{"compound": "ZrPdSi", "space_group": "Pnma", "system": "+4.5% biaxial strain in the (001) plane, other dimensions held", "method": "HISS", "total energy per atom referenced to zero strain [meV/atom]": 74.82, "average in-plane stress (tensile positive) [GPa]": 14.59}
{"compound": "GeBi₂S₂Te₂", "space_group": "#44", "method": "PET-OMAD-S (machine-learned potential)", "remark": "without LO-TO splitting", "highest-frequency Γ mode without LO–TO splitting [cm-1]": 295}